Calculated properties

hybrid DFT (HSE06) predicts that Ca2Cu4Te3Se in Cm (at 3 GPa) has a longest distance from Cu to its first shell of neighbours of 2.865 Å and a change in volume of -4.887 %.
HSE06+D3 predicts that C2CuN3 in Cmcm (biaxially strained by -1% in the (010) plane) has a longest distance from Cu to its first shell of neighbours of 1.808 Å and a strain normal to the (010) plane of 2.294 %.
DFT (r2SCAN) predicts that Li5AgCu4 in Cmmm (-1.5% uniaxial strain along [100]) has a longest distance from Cu to its first shell of neighbours of 2.649 Å and a mean transverse strain of 0.407 %.
DFT (r2SCAN) gives wurtzite-stannite CdCu2S4Si (under uniaxial strain of -0.75% in the [010] direction) a longest distance from Cu to its first shell of neighbours of 2.317 Å and a mean transverse strain of 0.225 %.
DFT (r2SCAN) gives Cu2S3Si in Cmc21 (biaxially strained by +2.25% in the (010) plane) a longest distance from Cu to its first shell of neighbours of 2.339 Å and a strain normal to the (010) plane of -1.716 %.
r²SCAN+D3(BJ) gives Cl3Cu in C2/m (under uniaxial strain of -1.2% in the [001] direction) a longest distance from Cu to its first shell of neighbours of 2.333 Å and a mean transverse strain of 0.246 %.
r²SCAN+D3(BJ) predicts that CuF3 in C2/m (biaxially strained by -1.6% in the (001) plane) has a longest distance from Cu to its first shell of neighbours of 1.888 Å and a strain normal to the (001) plane of 1.058 %.
DFT (r2SCAN) predicts that Ag8CuNi in Cmmm (biaxially strained by +3% in the (001) plane) has a longest distance from Cu to its first shell of neighbours of 2.842 Å and a strain normal to the (001) plane of -4.195 %.
DFT (r2SCAN) predicts that CuLa2Pt in Amm2 (biaxially strained by -2.4% in the (100) plane) has a longest distance from Cu to its first shell of neighbours of 3.127 Å and a strain normal to the (100) plane of 3.156 %.
hybrid DFT (HSE06) gives Cu2GeO4 in C2/c (under uniaxial strain of -1.2% in the [100] direction) a longest distance from Cu to its first shell of neighbours of 1.933 Å and a mean transverse strain of 0.851 %.
DFT (PBEsol) predicts that CrCuO2 in Cmcm has a longest distance from Cu to its first shell of neighbours of 1.835 Å.
r²SCAN+D3(BJ) predicts that AlCCl4CuO in P-1 (under uniaxial strain of +0.5% in the [100] direction) has a longest distance from Cu to its first shell of neighbours of 1.802 Å and a mean transverse strain of -0.074 %.